DFT results

At the DFT (LDA) level, RhRu6Ti in Fm-3m, no. 225 (remark: doubtful: it includes the strain energy of another functional's geometry) shows an energy of formation of -0.08 eV per atom. According to DFT (r2SCAN), Al4AsP3 in Amm2 has an energy of formation of -0.71 eV per atom. At the DFT-PBEsol level, FrRbSSe3 in Cm, no. 8 shows an energy of formation of -0.59 eV per atom. At the hybrid DFT (HSE06) level, CsCl3 in R-3m shows an energy of formation of -1.04 eV per atom. According to SevenNet-l3i5 (machine-learned potential), NNbZr in P4/nmm, no. 129 has an energy of formation of -0.85 eV per atom. According to SOGGA, Ga2Pt2SrY in P-3m1, no. 164 has an energy of formation of -0.91 eV per atom. At the HSE06+D3(BJ) level, ordered Sr0.5Ca0.5Bi2O4 in Cm, no. 8 shows an energy of formation of -1.75 eV per atom. At the hybrid DFT (HSE06) level, ordered Ga0.2Al0.8As0.6P0.4 in R3m, no. 160 (remark: doubtful: it includes the strain energy of another functional's geometry) shows an energy of formation of -0.62 eV per atom. According to hybrid DFT (HSE06), HgP2 in Pna21 has an energy of formation of -0.04 eV per atom. At the DFT (r2SCAN) level, Al5AsN2P2 in R3m, no. 160 shows an energy of formation of -0.69 eV per atom. At the DFT (r2SCAN) level, Br6CsLiSn in P312, no. 149 shows an energy of formation of -1.40 eV per atom. At the DFT (LDA) level, ordered Sn0.25Si0.75 in C2/m, no. 12 shows an energy of formation of 0.11 eV per atom. At the PET-OMat-S (machine-learned potential) level, inverse Heusler Mn2NiGa in F-43m shows an energy of formation of -0.15 eV per atom. According to SOGGA, AuCu2Sn in Amm2, no. 38 has an energy of formation of -0.05 eV per atom. At the PET-OMAD-S (machine-learned potential) level, Al3Ga4N3Sb4 in R3m, no. 160 shows an energy of formation of 0.05 eV per atom. According to hybrid DFT (HSE06), Ge2PbSi2Sn3 in C2, no. 5 (remark: doubtful: it includes the strain energy of another functional's geometry) has an energy of formation of 0.15 eV per atom. According to SevenNet-l3i5 (machine-learned potential), IrKSe2 in R3m, no. 160 has an energy of formation of -0.59 eV per atom. At the TM level, Au2PdSn in R3m, no. 160 shows an energy of formation of -0.08 eV per atom. At the hybrid DFT (HSE06) level, ordered Cd0.5Hg0.5BiAs in Pm, no. 6 shows an energy of formation of 0.07 eV per atom. At the GAM level, CoCrTa2 in Fm-3m, no. 225 shows an energy of formation of 0.00 eV per atom. According to hybrid DFT (HSE06), Li2Sr2Te5Th in C2/m, no. 12 has an energy of formation of -1.53 eV per atom. According to hybrid DFT (HSE06), Ag2HgI4 in I-42m, no. 121 has an energy of formation of -0.49 eV per atom. According to DFT-PBEsol, Al2Cu2Pd2TaTi in P-4m2, no. 115 has an energy of formation of -0.44 eV per atom. At the DFT-PBEsol level, H6RhY in R-3m, no. 166 shows an energy of formation of -0.46 eV per atom. According to DFT (r2SCAN), Pb3SSe3Zn in Amm2, no. 38 has an energy of formation of -0.63 eV per atom. According to DFT-PBEsol, SrCaWMoO8 in I-4 has an energy of formation of -2.65 eV per atom. At the SevenNet-0 (machine-learned potential) level, Ni7Ru in Fm-3m, no. 225 shows an energy of formation of 0.04 eV per atom. At the SevenNet-0 (machine-learned potential) level, ordered Ga0.8Al0.2Sb0.6As0.4 in Imm2, no. 44 shows an energy of formation of -0.22 eV per atom. At the MACE-MPA-0 (machine-learned potential) level, MgNa2SiTe4 in I-42m, no. 121 shows an energy of formation of -0.63 eV per atom. At the MACE-MPA-0 (machine-learned potential) level, VMnIrNi in Pmmm shows an energy of formation of -0.35 eV per atom. At the DFT-PBEsol level, Zr3PdZn2 in P4/mmm shows an energy of formation of -0.39 eV per atom. According to RPA@PBEsol, C3CrSiTi in P3m1, no. 156 (remark: doubtful: it includes the strain energy of another functional's geometry) has an energy of formation of 0.13 eV per atom.